Simulation summary

With r²SCAN, we obtain for orthorhombic Rb2Li2ZnCdSe4 [C222] (fixed Rb2Li2MgZnSe4 cell) a mean distance to the nearest neighbour of 2.745 Å and a mean distance from the Cd site to its 4 nearest neighbours of 2.668 Å.
Calculations on monoclinic Zn2Ge2P3Sb [C2] (fixed Zn2Ge2P3As cell) with r²SCAN yield a mean distance to the nearest neighbour of 2.337 Å and a mean distance from the Sb site to its 4 nearest neighbours of 2.542 Å.
Calculations on MgGa3 [Pm-3m] with r²SCAN yield a mean distance to the nearest neighbour of 2.922 Å, a lattice constant a of 4.133 Å and a mean distance from the Ga site to its 12 nearest neighbours of 2.922 Å.
Calculations on trigonal Sr3S2Te [P-3m1] (fixed Ba3S2Te cell) with r²SCAN yield a mean distance to the nearest neighbour of 3.284 Å and a mean distance from the Sr site to its 6 nearest neighbours of 3.317 Å.